Computed values

According to harmonic transition-state theory on optB88-vdW//rev-vdW-DF2, the reaction N(CH3)2* + N2H4* → HN(CH3)2* + NH2NH* on Hf/N-terminated HfN(100) (remark: the same calculation in rev-vdW-DF2 missed its lab check on barriers; the program warned about an electronic state; a lower minimum lies just before the saddle) has a log10 of the forward reaction rate per site in s⁻¹ at unit coverages and 200 °C of 13.0, a log10 of the forward reaction rate per site in s⁻¹ at unit coverages and 300 °C of 13.1 and a log10 of the forward reaction rate per site in s⁻¹ at unit coverages and 400 °C of 13.1.
According to harmonic transition-state theory on optB88-vdW//rev-vdW-DF2, the H-transfer step from adsorbed CHCCHCHCC to the Mo(110) surface, CHCCHCHCC* → CCCHCHCC* + H* (remark: the same calculation in rev-vdW-DF2 missed its lab check on barriers) has a log₁₀ of the forward rate constant k_f (s⁻¹) at 200 °C of 2.0, a log₁₀ of the forward rate constant k_f (s⁻¹) at 300 °C of 4.0, a log₁₀ of the forward rate constant k_f (s⁻¹) at 400 °C of 5.4 and a log10 of the reverse reaction rate per site in s⁻¹ at unit coverages and 300 °C of 3.7.
According to harmonic transition-state theory on optB88-vdW//rev-vdW-DF2, the reaction HCO* → CO* + H* on Co/Si-terminated CoSi2(110) (remark: the same calculation in rev-vdW-DF2 missed its lab check on barriers; the saddle is mainly another motion than the bond's breaking) has a log₁₀ of the forward rate constant k_f (s⁻¹) at 200 °C of 5.7, a log₁₀ of the forward rate constant k_f (s⁻¹) at 300 °C of 7.2, a log₁₀ of the forward rate constant k_f (s⁻¹) at 400 °C of 8.2 and a log10 of the reverse reaction rate per site in s⁻¹ at unit coverages and 300 °C of 1.4.
According to harmonic transition-state theory on r²SCAN+rVV10//rev-vdW-DF2, the CH3CH* + O* → CH2CH* + OH* step on the (110) surface of W (remark: the same calculation in rev-vdW-DF2 missed its lab check on barriers) has a log10 of the forward reaction rate per site in s⁻¹ at unit coverages and 200 °C of -1.9, a log10 of the forward reaction rate per site in s⁻¹ at unit coverages and 300 °C of 0.7, a log10 of the forward reaction rate per site in s⁻¹ at unit coverages and 400 °C of 2.6 and a log10 of the reverse reaction rate per site in s⁻¹ at unit coverages and 300 °C of 4.5.
At the harmonic transition-state theory on rev-vdW-DF2 level, the reaction Ta((CH3)3CNH)(NH2)* → Ta((CH3)3CNH2)(NH)* on N-terminated ε-TaN(10-11) (remark: this method missed its lab check on barriers) shows a log₁₀ of the forward rate constant k_f (s⁻¹) at 200 °C of -2.9, a log₁₀ of the forward rate constant k_f (s⁻¹) at 300 °C of 0.1, a log₁₀ of the forward rate constant k_f (s⁻¹) at 400 °C of 2.1 and a log₁₀ of the backward rate constant k_b (s⁻¹) at 300 °C of 2.9.
At the harmonic transition-state theory on rev-vdW-DF2 level, the H-transfer step from adsorbed CH3CHC to the Rh(211) surface, CH3CHC* → CH2CHC* + H* (remark: this method missed its lab check on barriers) shows a log₁₀ of the forward rate constant k_f (s⁻¹) at 200 °C of 11.2, a log₁₀ of the forward rate constant k_f (s⁻¹) at 300 °C of 11.4, a log₁₀ of the forward rate constant k_f (s⁻¹) at 400 °C of 11.6 and a log10 of the reverse reaction rate per site in s⁻¹ at unit coverages and 300 °C of 7.7.
According to harmonic transition-state theory on r²SCAN+rVV10//rev-vdW-DF2, bond scission in CHC* to give CH* and C* on the C49-TiSi2(021) slab terminated by Si atoms (bulk cell with a < c < b) (remark: the same calculation in rev-vdW-DF2 missed its lab check on barriers) has a log₁₀ of the forward rate constant k_f (s⁻¹) at 200 °C of 5.7, a log₁₀ of the forward rate constant k_f (s⁻¹) at 300 °C of 7.0, a log₁₀ of the forward rate constant k_f (s⁻¹) at 400 °C of 7.9 and a log10 of the reverse reaction rate per site in s⁻¹ at unit coverages and 300 °C of -1.4.
According to harmonic transition-state theory on optB88-vdW//rev-vdW-DF2, the elementary step cyclo[C(C(C)(CH3))CHCHC(CO)CHCH]* -> cyclo[C(C(C)(CH3))CHCHC(C)CHCH]* + O* on the Ru(10-11) surface (remark: the same calculation in rev-vdW-DF2 missed its lab check on barriers) has a log₁₀ of the forward rate constant k_f (s⁻¹) at 200 °C of 2.9, a log₁₀ of the forward rate constant k_f (s⁻¹) at 300 °C of 4.7, a log₁₀ of the forward rate constant k_f (s⁻¹) at 400 °C of 6.0 and a log10 of the reverse reaction rate per site in s⁻¹ at unit coverages and 300 °C of 0.4.
According to harmonic transition-state theory on r²SCAN+rVV10//rev-vdW-DF2, SiH3N(CH3)2* → N(CH3)2* + SiH3* on the Si-terminated TiSi(210) surface (b < c < a) (remark: the same calculation in rev-vdW-DF2 missed its lab check on barriers) has a log₁₀ of the forward rate constant k_f (s⁻¹) at 200 °C of 7.0, a log₁₀ of the forward rate constant k_f (s⁻¹) at 300 °C of 8.1, a log₁₀ of the forward rate constant k_f (s⁻¹) at 400 °C of 8.8, a log10 of the reverse reaction rate per site in s⁻¹ at unit coverages and 300 °C of 8.5 and a base-10 logarithm of the reactive sticking coefficient at 300 °C of 0.0.
At the harmonic transition-state theory on rev-vdW-DF2 level, the H-transfer step from adsorbed HCN to the Ir(111) surface, HCN* → CN* + H* (remark: this method missed its lab check on barriers) shows a log₁₀ of the forward rate constant k_f (s⁻¹) at 200 °C of 3.7, a log₁₀ of the forward rate constant k_f (s⁻¹) at 300 °C of 5.5, a log₁₀ of the forward rate constant k_f (s⁻¹) at 400 °C of 6.7, a log10 of the reverse reaction rate per site in s⁻¹ at unit coverages and 300 °C of 4.4 and a base-10 logarithm of the reactive sticking coefficient at 300 °C of -0.1.
According to harmonic transition-state theory on optB88-vdW//rev-vdW-DF2, the reaction SiF2I* → SiFI* + F* on Ru/Si-terminated CsCl-type RuSi(110) (remark: the same calculation in rev-vdW-DF2 missed its lab check on barriers) has a log₁₀ of the forward rate constant k_f (s⁻¹) at 200 °C of 0.8, a log₁₀ of the forward rate constant k_f (s⁻¹) at 300 °C of 2.9, a log₁₀ of the forward rate constant k_f (s⁻¹) at 400 °C of 4.3 and a log10 of the reverse reaction rate per site in s⁻¹ at unit coverages and 300 °C of 10.8.
According to harmonic transition-state theory on rev-vdW-DF2, the fragmentation of surface-bound SiIN(C(CH3)(NCH(CH3)2))(CH(CH3)2) into the adsorbates N,N'-diisopropylacetamidinate and SiI on the nickel/silicon-terminated (111) face of NiSi (iPr-amd: N,N'-diisopropylacetamidinate) (remark: this method missed its lab check on barriers; the surface itself rearranges; the saddle has no imaginary mode on a rigid slab; the saddle is mainly another motion than the bond's breaking) has a log₁₀ of the forward rate constant k_f (s⁻¹) at 200 °C of 9.7, a log₁₀ of the forward rate constant k_f (s⁻¹) at 300 °C of 10.3 and a log₁₀ of the forward rate constant k_f (s⁻¹) at 400 °C of 10.7.
At the harmonic transition-state theory on RPBE//rev-vdW-DF2 level, the reaction Pt(MeCp)* → Pt* + (MeCp)* on Si-terminated PtSi(011) (axes b < a < c) (remark: the saddle is mainly another motion than the bond's breaking) shows a log₁₀ of the forward rate constant k_f (s⁻¹) at 200 °C of 5.2, a log₁₀ of the forward rate constant k_f (s⁻¹) at 300 °C of 6.5, a log₁₀ of the forward rate constant k_f (s⁻¹) at 400 °C of 7.5 and a log10 of the reverse reaction rate per site in s⁻¹ at unit coverages and 300 °C of 9.9.
According to harmonic transition-state theory on r²SCAN+rVV10//rev-vdW-DF2, H loss from cyclo[C(CHCH3)CHCHCHCH]* to the surface, giving cyclo[C(CHCH2)CHCHCHCH]* + H*, on Al/Ir-terminated IrAl(110) (remark: the same calculation in rev-vdW-DF2 missed its lab check on barriers) has a log₁₀ of the forward rate constant k_f (s⁻¹) at 200 °C of 8.2, a log₁₀ of the forward rate constant k_f (s⁻¹) at 300 °C of 8.9, a log₁₀ of the forward rate constant k_f (s⁻¹) at 400 °C of 9.4, a log10 of the reverse reaction rate per site in s⁻¹ at unit coverages and 300 °C of 3.9 and a base-10 logarithm of the reactive sticking coefficient at 300 °C of 0.0.
At the harmonic transition-state theory on optB88-vdW//rev-vdW-DF2 level, the reaction HCO* → CH* + O* on Al/Co-terminated CoAl(110) (remark: the same calculation in rev-vdW-DF2 missed its lab check on barriers) shows a log₁₀ of the forward rate constant k_f (s⁻¹) at 200 °C of 8.5, a log₁₀ of the forward rate constant k_f (s⁻¹) at 300 °C of 9.3, a log₁₀ of the forward rate constant k_f (s⁻¹) at 400 °C of 9.9 and a log10 of the reverse reaction rate per site in s⁻¹ at unit coverages and 300 °C of 1.8.
According to harmonic transition-state theory on r²SCAN+rVV10//rev-vdW-DF2, the reaction Al(N(CH3)2)2* → Al(N(CH3)2)* + N(CH3)2* on Al/Ni-terminated NiAl(110) (remark: the same calculation in rev-vdW-DF2 missed its lab check on barriers) has a log₁₀ of the forward rate constant k_f (s⁻¹) at 200 °C of 2.4, a log₁₀ of the forward rate constant k_f (s⁻¹) at 300 °C of 4.4, a log₁₀ of the forward rate constant k_f (s⁻¹) at 400 °C of 5.8 and a log10 of the reverse reaction rate per site in s⁻¹ at unit coverages and 300 °C of 10.2.
At the harmonic transition-state theory on r²SCAN+rVV10//rev-vdW-DF2 level, the MoOCl4* + SiCl3* → MoOCl3* + SiCl4* step on the (110) surface of Mo3Si with Si termination (remark: the same calculation in rev-vdW-DF2 missed its lab check on barriers) shows a log10 of the forward reaction rate per site in s⁻¹ at unit coverages and 200 °C of 5.0, a log10 of the forward reaction rate per site in s⁻¹ at unit coverages and 300 °C of 6.4, a log10 of the forward reaction rate per site in s⁻¹ at unit coverages and 400 °C of 7.3 and a log10 of the reverse reaction rate per site in s⁻¹ at unit coverages and 300 °C of 11.3.
At the harmonic transition-state theory on rev-vdW-DF2 level, cleavage of hydrogen from surface-bound CH3CHCHC(CH3)O, with CH3CCHC(CH3)O and H both staying adsorbed, on θ-CuAl2(001) terminated by aluminum (remark: this method missed its lab check on barriers) shows a log₁₀ of the forward rate constant k_f (s⁻¹) at 200 °C of 2.5, a log₁₀ of the forward rate constant k_f (s⁻¹) at 300 °C of 4.3, a log₁₀ of the forward rate constant k_f (s⁻¹) at 400 °C of 5.6, a log10 of the reverse reaction rate per site in s⁻¹ at unit coverages and 300 °C of 5.4 and a base-10 logarithm of the reactive sticking coefficient at 300 °C of 0.0.
At the harmonic transition-state theory on optB88-vdW//rev-vdW-DF2 level, the reaction Pt(CH2CHCH2)* → Pt(CH2CHCH)* + H* on Pt(111) (remark: the same calculation in rev-vdW-DF2 missed its lab check on barriers; the barrier may be too low, as DFT didn't follow the whole path) shows a log₁₀ of the forward rate constant k_f (s⁻¹) at 200 °C of 5.8, a log₁₀ of the forward rate constant k_f (s⁻¹) at 300 °C of 7.0, a log₁₀ of the forward rate constant k_f (s⁻¹) at 400 °C of 7.9 and a log10 of the reverse reaction rate per site in s⁻¹ at unit coverages and 300 °C of 9.0.
According to harmonic transition-state theory on RPBE//rev-vdW-DF2, Ti(CH3NCH2)(a) → Ti(a) + CH3NCH2(a) on the Al3Ti(110) surface terminated by Al has a log₁₀ of the forward rate constant k_f (s⁻¹) at 200 °C of -3.4, a log₁₀ of the forward rate constant k_f (s⁻¹) at 300 °C of -0.6, a log₁₀ of the forward rate constant k_f (s⁻¹) at 400 °C of 1.4 and a log10 of the reverse reaction rate per site in s⁻¹ at unit coverages and 300 °C of 11.6.
According to harmonic transition-state theory on r²SCAN+rVV10//rev-vdW-DF2, CH2CC* decomposition to CH2* + C2* on an Si-terminated MnP-type RhSi(011) slab with axes labelled so that b < a < c (remark: the same calculation in rev-vdW-DF2 missed its lab check on barriers) has a log₁₀ of the forward rate constant k_f (s⁻¹) at 200 °C of -1.0, a log₁₀ of the forward rate constant k_f (s⁻¹) at 300 °C of 1.5, a log₁₀ of the forward rate constant k_f (s⁻¹) at 400 °C of 3.3 and a log10 of the reverse reaction rate per site in s⁻¹ at unit coverages and 300 °C of 6.2.
According to harmonic transition-state theory on rev-vdW-DF2, the reaction WBr5* → WBr4* + Br* on Si-terminated tetragonal WSi2(112) (remark: this method missed its lab check on barriers; the barrier may be too low, as DFT didn't follow the whole path) has a log₁₀ of the forward rate constant k_f (s⁻¹) at 200 °C of 11.5, a log₁₀ of the forward rate constant k_f (s⁻¹) at 300 °C of 11.8, a log₁₀ of the forward rate constant k_f (s⁻¹) at 400 °C of 11.9 and a base-10 logarithm of the reactive sticking coefficient at 300 °C of 0.0.
At the harmonic transition-state theory on rev-vdW-DF2 level, the reaction IrF3* → IrF2* + F* on Si-terminated IrSi(011) (axes b < a < c) (remark: this method missed its lab check on barriers; further bonds break past the saddle) shows a log₁₀ of the forward rate constant k_f (s⁻¹) at 200 °C of 11.9, a log₁₀ of the forward rate constant k_f (s⁻¹) at 300 °C of 12.2, a log₁₀ of the forward rate constant k_f (s⁻¹) at 400 °C of 12.3 and a log10 of the reverse reaction rate per site in s⁻¹ at unit coverages and 300 °C of 2.5.
At the harmonic transition-state theory on r²SCAN+rVV10//rev-vdW-DF2 level, Cp ligand loss from Al(CH3CH(CH2)CH3)2(Cp)* to give Al(CH3CH(CH2)CH3)2* and adsorbed Cp on the Al/Rh-terminated (110) surface of RhAl (remark: the same calculation in rev-vdW-DF2 missed its lab check on barriers; no saddle was found on the path) shows a log₁₀ of the forward rate constant k_f (s⁻¹) at 200 °C of 12.9, a log₁₀ of the forward rate constant k_f (s⁻¹) at 300 °C of 13.0, a log₁₀ of the forward rate constant k_f (s⁻¹) at 400 °C of 13.0, a log10 of the reverse reaction rate per site in s⁻¹ at unit coverages and 300 °C of 9.6 and a base-10 logarithm of the reactive sticking coefficient at 300 °C of 0.0.
At the harmonic transition-state theory on RPBE//rev-vdW-DF2 level, the surface reaction MoNF3(ads) → MoF3(ads) + N(ads) on the Mo/N termination of β-Mo2N(001) shows a log₁₀ of the forward rate constant k_f (s⁻¹) at 200 °C of -7.7, a log₁₀ of the forward rate constant k_f (s⁻¹) at 300 °C of -3.9, a log₁₀ of the forward rate constant k_f (s⁻¹) at 400 °C of -1.2 and a log10 of the reverse reaction rate per site in s⁻¹ at unit coverages and 300 °C of 0.2.
At the harmonic transition-state theory on rev-vdW-DF2 level, surface decomposition of MoOCl4* to MoOCl3* + Cl* on the Si termination of Mo5Si3(110) (remark: this method missed its lab check on barriers; it probably has a faster way to split) shows a log₁₀ of the forward rate constant k_f (s⁻¹) at 200 °C of 11.9, a log₁₀ of the forward rate constant k_f (s⁻¹) at 300 °C of 12.1, a log₁₀ of the forward rate constant k_f (s⁻¹) at 400 °C of 12.2 and a base-10 logarithm of the reactive sticking coefficient at 300 °C of 0.0.
According to harmonic transition-state theory on optB88-vdW//rev-vdW-DF2, the transfer of one hydrogen atom from Co(CH2CHCH2)* to the surface, leaving Co(CH2CHCH)*, on Co/Si-terminated CoSi(100) with Si preadsorbed at an areal density of 15.4 nm⁻² (slab cell with a surface area of 1.17 nm²) (remark: the same calculation in rev-vdW-DF2 missed its lab check on clean surfaces' barriers; the surface itself rearranges; the layer rearranges into a higher form than its reference, and a lower one may exist; the barrier may be too low, as DFT didn't follow the whole path) has a log₁₀ of the forward rate constant k_f (s⁻¹) at 200 °C of -0.3, a log₁₀ of the forward rate constant k_f (s⁻¹) at 300 °C of 2.0, a log₁₀ of the forward rate constant k_f (s⁻¹) at 400 °C of 3.6 and a log10 of the reverse reaction rate per site in s⁻¹ at unit coverages and 300 °C of 3.1.
According to harmonic transition-state theory on r²SCAN+rVV10//rev-vdW-DF2, surface decomposition of SiH3CH3* to SiH2CH3* + H* on the Si termination of NbSi2(10-12) (remark: the same calculation in rev-vdW-DF2 missed its lab check on barriers) has a log₁₀ of the forward rate constant k_f (s⁻¹) at 200 °C of 13.0, a log₁₀ of the forward rate constant k_f (s⁻¹) at 300 °C of 13.1, a log₁₀ of the forward rate constant k_f (s⁻¹) at 400 °C of 13.1, a log10 of the reverse reaction rate per site in s⁻¹ at unit coverages and 300 °C of 6.3 and a base-10 logarithm of the reactive sticking coefficient at 300 °C of 0.0.
According to harmonic transition-state theory on rev-vdW-DF2, the surface reaction SiH2F2* → SiH2F* + F* on the Ni-terminated δ-Ni2Si(100) surface (axes b < a < c) (remark: this method missed its lab check on barriers; it probably has a faster way to split) has a log₁₀ of the forward rate constant k_f (s⁻¹) at 200 °C of 2.4, a log₁₀ of the forward rate constant k_f (s⁻¹) at 300 °C of 4.1, a log₁₀ of the forward rate constant k_f (s⁻¹) at 400 °C of 5.4, a log10 of the reverse reaction rate per site in s⁻¹ at unit coverages and 300 °C of 7.8 and a base-10 logarithm of the reactive sticking coefficient at 300 °C of 0.0.